At the PW91 level, a (0 0 1)-oriented rock-salt scandium nitride surface (thickness t = 4.5 Å) shows an electron affinity (EA) of 2.62 eV.